Calculated properties

Crystal; Case; Method; Remark; net growth per cycle (GPC) of Ru at 100 °C [atoms/nm²]
thermal ALD of Ru on Ru(0001) from Ru(C2H5)Cp(CO)2, then O2, then H2; doses: 10 Pa for 2 s then 100 Pa for 10 s then 100 Pa for 10 s, with 5 s purges; a mean-field microkinetic model on rev-vdW-DF2 (worse than guessing on published processes); "this model missed its lab check; the model has no sink for the precursor's carbon, so any that stays limits growth; no growth of Ru, with solid RuO2 favoured; that may be false, as this functional puts deposition too far uphill"; 0.00